DFT results

Pb4CdTeS4 [Immm] was studied in r2SCANh, where its computed VBM–CBM gap equals 0.94 eV.

Within r2SCAN meta-GGA, a neutral Se-on-Ag antisite in Rb2ThAg2Se4 [C2/m] (27-atom cell) is found to have an average outward displacement of the defect's nearest neighbors of 0.166 Å and a maximum displacement of a host atom from its unrelaxed position of 1.091 Å.

Within AM05, a neutral missing Pb atom (V_Pb) (site 3 of 7) in Pb₇SSe₄Te₂ [I4mm] (vs. pure elements, 28 atoms/cell) (remark: doubtful: it includes the strain energy of another functional's geometry) is found to have a ΔE_f of 1.45 eV.

Within HSE06 hybrid DFT, SnGe₃Se₃Te [Amm2] is found to have an atomic volume of 25.0 Å³/atom.

The (100) surface of CsCl2 [I4/mmm] (9.4 Å film) was studied in r2SCAN meta-GGA, where its computed minimum direct band gap equals 2.034 eV.

Within r2SCAN meta-GGA, a neutral Np-on-Al antisite in NpAl3 [Pm-3m] (32-atom cell, Al-rich) (remark: doubtful: it includes the strain energy of another functional's geometry) is found to have a ΔE_f of 2.57 eV.

A sheet of Ga3TeSeS was studied in HSE06 hybrid DFT (remark: doubtful), where its ionization energy equals 5.73 eV.

A neutral Ta-on-Sn antisite (Ta_Sn) (site 2 of 2) in Sn₂Ta₂S₇Se [P3m1] (supercell of 48 atoms) was studied in r2SCAN meta-GGA, where its DOS within ~0.4 eV of E_F equals 0.344 states/eV per atom.

Within HSE06 hybrid DFT, CoSe₂(001) surface [Fd3̄m] (4.8 Å thick film) is found to have a DOS within ~0.2 eV of E_F of 0.507 states/eV per atom.

Within PBEsol+DMFT, Cd₆Ru [Fm3̄m] is found to have a computed VBM–CBM gap of 0.00 eV.

Within PBEsol+SOC, Au₂Ho [I4/mmm] is found to have a net magnetization of 1.19 μB per atom.

Within GGA-PBEsol, Ga₂IrCr(110) surface [Fm3̄m] (8.5 Å thick film) is found to have a DOS within ~0.2 eV of E_F of 0.424 states/eV per atom, a degree of spin polarisation around E_F of 8.93 % and a maximum local spin moment of 3.138 μ_B.